Calculated properties

orthorhombic Ag₂HfS₃ (Cmce, No. 64) by derived from our DFT code (r²SCAN) and from the RPA on formation and cohesion (on r²SCAN's orbitals) -> RPA correction to the DFT formation energy 0.057 eV per atom
rock-salt yttrium monoselenide (Fm3̄m, No. 225) by derived from ABINIT (r²SCAN) and from the RPA on formation and cohesion (on r²SCAN's orbitals) -> RPA correction to the DFT formation energy 0.013 eV per atom
HgAl2S4 (Fd-3m) by derived from our DFT code (r²SCAN) and from the RPA on formation and cohesion (on r²SCAN's orbitals) -> RPA correction to the DFT formation energy -0.09 eV per atom
orthorhombic silver thiophosphate (Pmn2₁, No. 31) by derived from our DFT code (r²SCAN) and from the RPA on formation and cohesion (on r²SCAN's orbitals) -> RPA correction to the DFT formation energy 0.036 eV per atom
hexagonal TlScS₂ (P6₃/mmc, No. 194) by derived from our DFT code (r²SCAN) and from the RPA on formation and cohesion (on r²SCAN's orbitals) -> RPA correction to the DFT formation energy 0.00 eV per atom
alpha-cristobalite germanium dioxide (P4₁2₁2, No. 92) by derived from our DFT code (r²SCAN) and from the RPA on formation and cohesion (on r²SCAN's orbitals) -> RPA correction to the DFT formation energy -0.06 eV per atom
orthorhombic Sc₄ZnS₂ (Cmcm, No. 63) by derived from our DFT code (r²SCAN) and from the RPA on formation and cohesion (on r²SCAN's orbitals) -> RPA correction to the DFT formation energy 0.068 eV per atom
cubic copper(I) telluride (Fm3̄m, No. 225) by derived from VASP (r²SCAN) and from the RPA on formation and cohesion (on r²SCAN's orbitals) -> RPA correction to the DFT formation energy -0.109 eV per atom